Computed values

Within r2SCAN, CuLaRh (space group #62) is found to have a mass density of 8.65 g/cm3, an energy relative to the most stable decomposition products of 85 meV per atom, an atomization energy per atom of 4.90 eV atom⁻¹ and an electronic density of states at the Fermi level N(EF) of 0.38 per eV per atom.
AlCu5Pd4 (space group #12) (no spin) was studied in r²SCAN+rVV10, where its mass density equals 9.93 g/cm3, its atomization energy per atom equals 4.54 eV atom⁻¹ and its electronic density of states at the Fermi level N(EF) equals 0.239 per eV per atom.
ScFeAl (space group Amm2) was studied in r2SCAN, where its mass density equals 4.36 g/cm3, its energy relative to the most stable decomposition products equals 1 meV per atom, its atomization energy per atom equals 4.46 eV atom⁻¹ and its electronic density of states at the Fermi level N(EF) equals 0.40 per eV per atom.
Within r²SCAN+rVV10, Hg3Se4Tl2 (space group #15) is found to have a mass density of 8.76 g/cm3, an energy relative to the most stable decomposition products of -24 meV per atom and an atomization energy per atom of 2.29 eV atom⁻¹.
Within r2SCAN, C16W15Y (space group #42) is found to have a mass density of 14.76 g/cm3, an energy relative to the most stable decomposition products of 148 meV per atom, an atomization energy per atom of 7.73 eV atom⁻¹ and an electronic density of states at the Fermi level N(EF) of 0.26 per eV per atom.
Ag3S4Sb (space group #31) was studied in r2SCAN, where its mass density equals 4.92 g/cm3, its energy relative to the most stable decomposition products equals 9 meV per atom and its atomization energy per atom equals 3.05 eV atom⁻¹.
Within r²SCAN+rVV10, AlCdSSb (space group #29) is found to have a mass density of 4.56 g/cm3, an energy relative to the most stable decomposition products of 46 meV per atom and an atomization energy per atom of 3.28 eV atom⁻¹.
Within r²SCAN+rVV10, OsSSb (space group #14) is found to have a mass density of 10.30 g/cm3, an energy relative to the most stable decomposition products of -51 meV per atom and an atomization energy per atom of 5.17 eV atom⁻¹. When it is measured, the density is 10.35 g/cm³ (arsenopyrite type, 298 K, X-ray density).
Within r2SCAN, InMo4O6 (space group #127) is found to have a mass density of 7.35 g/cm3, an energy relative to the most stable decomposition products of -2 meV per atom, an atomization energy per atom of 5.55 eV atom⁻¹ and an electronic density of states at the Fermi level N(EF) of 0.36 per eV per atom.
Gd3MgRu2 (space group #123) was studied in r2SCAN, where its mass density equals 8.38 g/cm3, its energy relative to the most stable decomposition products equals 6 meV per atom, its atomization energy per atom equals 4.63 eV atom⁻¹ and its electronic density of states at the Fermi level N(EF) equals 0.53 per eV per atom.
Within PBEsol, MnP-type chromium phosphide is found to have a mass density of 5.87 g/cm3, an energy relative to the most stable decomposition products of -67 meV per atom and an electronic density of states at the Fermi level N(EF) of 0.72 per eV per atom. Experimentally, it has a density of 5.49 g/cm³ (X-ray).
Er2O2Se (space group P-3m1) was studied in r2SCAN, where its mass density equals 8.91 g/cm3 and its energy relative to the most stable decomposition products equals -87 meV per atom.
OW64 (space group #119) (no spin) was studied in r2SCAN, where its mass density equals 19.04 g/cm3, its atomization energy per atom equals 7.88 eV atom⁻¹ and its electronic density of states at the Fermi level N(EF) equals 0.359 per eV per atom.
Within r2SCAN, P2S8Zn3 (space group #118) is found to have a mass density of 3.06 g/cm3, an energy relative to the most stable decomposition products of -4 meV per atom and an atomization energy per atom of 3.26 eV atom⁻¹.
neodymium stannate (Nd2Sn2O7) (space group #14) was studied in r2SCAN, where its mass density equals 6.73 g/cm3 and its energy relative to the most stable decomposition products equals 196 meV per atom.
ScSbTe3 (space group Pnma) was studied in r²SCAN+rVV10, where its mass density equals 5.60 g/cm3, its energy relative to the most stable decomposition products equals 23 meV per atom and its atomization energy per atom equals 3.64 eV atom⁻¹.
Within r2SCAN, Ba2NiSn6 (space group Amm2) is found to have a mass density of 6.37 g/cm3, an energy relative to the most stable decomposition products of 103 meV per atom, an atomization energy per atom of 3.55 eV atom⁻¹ and an electronic density of states at the Fermi level N(EF) of 0.44 per eV per atom.
Within r²SCAN+U+rVV10, Sr2MgTeO6 (space group I4/m) is found to have a mass density of 5.71 g/cm3.
Within r²SCAN+D4, Hg2La (space group #191) is found to have a mass density of 11.44 g/cm3, an energy relative to the most stable decomposition products of -27 meV per atom and an electronic density of states at the Fermi level N(EF) of 0.67 per eV per atom.
Within r²SCAN+rVV10, AuCeSb2 (space group #129) is found to have a mass density of 9.67 g/cm3, an energy relative to the most stable decomposition products of 25 meV per atom, an atomization energy per atom of 4.23 eV atom⁻¹ and an electronic density of states at the Fermi level N(EF) of 0.77 per eV per atom.
Li4V5O10 (space group P-1) was studied in r²SCAN+U, where its mass density equals 4.10 g/cm3 and its energy relative to the most stable decomposition products equals 32 meV per atom.
Ti2S3 (space group C2/m) was studied in r2SCAN, where its mass density equals 3.65 g/cm3, its energy relative to the most stable decomposition products equals 22 meV per atom, its atomization energy per atom equals 5.27 eV atom⁻¹ and its electronic density of states at the Fermi level N(EF) equals 0.51 per eV per atom. Experiment gives Ti2S3 (phase not stated) a density of 3.71 g/cm³.
Within r2SCAN, Ga2Li2Se3Te (space group #5) is found to have a mass density of 4.32 g/cm3, an energy relative to the most stable decomposition products of 9 meV per atom and an atomization energy per atom of 3.31 eV atom⁻¹.
Within r²SCAN+rVV10, AlCdSbTe (space group #160) is found to have a mass density of 5.10 g/cm3 and an atomization energy per atom of 2.95 eV atom⁻¹.